r2SCAN on r2SCAN+rVV10 geometries predicts that one H2 molecule in amorphous Si28B24N54C8H10 cell representing SiBCN with 8 at.% H (at the minimum-energy site of one simulation cell, centre 3.01 Å from the closest atom of the guest-free glass, closest contact H···N = 2.64 Å) (remark: not checked against measurements; the glass is a bond-switching model; for the intact gas, which may also react with the glass) has a dissolution energy (referenced to the free gas, negative if favorable) of -0.08 eV.
ωB97M-V/SMD//B3LYP-D4 gives the aqueous cleavage of the In-O bond of In(OH)2(H2O)-OSn(OH)3 (a cluster model of an oxide of In, Ga, Zn or Sn, such as IGZO or ITO) by OH⁻ (3 further explicit waters, etchant at 1 mol/L, hydrolysis) (remark: this method missed its lab check; the metal has fewer neighbors than in many solids, so may react far more easily than its film; the metal may hold too few waters; ωB97M-V's barriers on metals are below measured ones; forms with a further bridge, which can be much lower, were left out) a gas-phase electronic contribution to ΔG‡ at 25 °C of 81.5 kJ/mol, a ΔΔG‡_solv (continuum model, 25 °C) of -32.3 kJ/mol, a ZPE correction to the activation free energy at 25 °C of -6.0 kJ/mol, a thermal enthalpy correction to ΔG‡ (excluding ZPE) at 25 °C of 0.6 kJ/mol and an entropy term (-TΔS) of the free energy barrier at 25 °C of -2.8 kJ/mol.
r2SCAN+rVV10 gives GaEt3 adsorbed on bare C54-TiSi2(001) (coverage 0.64 per nm², intact) (remark: the thin slab distorts; the surface is metastable, as it has a lower form; at best metastable, as a reacted form is lower in r2SCAN+rVV10) a surface preparation energy (distortion to the adsorption geometry) of 0.24 eV, an adsorbate contribution to the deformation energy of 1.17 eV, an interaction energy of the deformed adsorbate and surface of -3.48 eV and a ΔEc,nl on adsorption (nonlocal dispersion term) of -0.68 eV.
RPBE on r2SCAN geometries gives hafnium on the tungsten sublattice at the γus configuration for (112) slip by 1/2[11-1] in W (space group Im-3m, #229) (remark: not checked against measurements) a ΔE_seg (site adjacent to the fault plane, nearest position, negative = segregation favored) of -0.187 eV.
transition-state theory on optB88-vdW//r2SCAN+rVV10 gives the reaction OH* + aniline → NHPh* + H2O on amorphous InGaZnO4 with 6.9 OH per nm² (1.16 nm² cell, gas at 10 Pa) (remark: r2SCAN+rVV10 missed its lab check on sticking probabilities; one patch of a glass that a learned potential made; the slab has a lower form) an Arrhenius Ea of the reaction from the adsorbed state at 250 °C of 0.58 eV, a log10 of the forward rate constant from the adsorbed state (s⁻¹) at 250 °C of 7.7, a base-10 logarithm of the reverse rate coefficient in s⁻¹ at 250 °C of 11.9 and a log10 γ (γ = reaction probability per collision) at 250 °C of -4.0.
DFT-r2SCAN predicts that an As-for-O substitution (AsO) in alpha-Al2O3 (charge -1, atom: Al with 5 O at 1.79 to 2.21 Å and 1 As at 2.13 Å, 2.1 Å from the defect) has a net Bader charge on Al in the ground state of 2.43 e and a change in Al Bader charge relative to the perfect crystal of -0.08 e.
r2SCAN + transition-state theory with a kT/h prefactor gives a Si dangling bond (backed by two O and one Si) near the interface of SiO2 on Si(110) (1.4 Å into the amorphous SiO2 from interface 1, total charge +1, reaction: Si-H + H in a bond of the channel → bare Si + H2) (remark: one path at one site in one model; the same calculation in HSE06 missed its lab check) a common logarithm of the forward rate coefficient in s⁻¹, with zero-point correction, at 125 °C of -3.2, a common logarithm of the forward rate coefficient in s⁻¹, with zero-point correction, at 400 °C of 3.6, a zero-point-corrected log10 of the reverse reaction rate in s⁻¹ at 125 °C of -0.7 and a zero-point-corrected log10 of the reverse reaction rate in s⁻¹ at 400 °C of 5.1.
rev-vdW-DF2//r2SCAN+rVV10 predicts that WCl5 adsorbate on a dried a-SiO2 slab with strained, exposed Si and 1.4 free OH groups/nm² (molecular adsorption, coverage 0.69 nm⁻²) (remark: the same calculation in r2SCAN+rVV10 missed its lab check; one small patch, and a learned potential made the glass; the surface is metastable, as it has a lower form; at best metastable, as a reacted form is lower in r2SCAN+rVV10; a bond of the surface opens) has an adsorption energy, negative when adsorption is favourable of -0.90 eV.